Within DFT (r2SCAN), a neutral yttrium vacancy (6-fold site) in hexagonal Y4ZnN3 in P63/mmc (supercell of 48 atoms) is found to have an electronic density of states near the Fermi level (within about 0.4 eV) of 0.381 states/eV per atom.

monoclinic La3Pd4 in P21/m was studied in DFT-PBEsol, where its electronic density of states near the Fermi level (within about 0.4 eV) equals 0.628 states/eV per atom.

A neutral palladium vacancy (site 2 of 5) in tetragonal HfPd14Ag in P4/mmm (supercell of 32 atoms) was studied in DFT-PBEsol, where its electronic density of states near the Fermi level (within about 0.4 eV) equals 1.104 states/eV per atom.

A cadmium dopant on a gallium site in tetragonal SrAu2ZnGa in I-4m2 (1 of 5 replaced) was studied in hybrid DFT (HSE06), where its electronic density of states near the Fermi level (within about 0.4 eV) equals 0.399 states/eV per atom.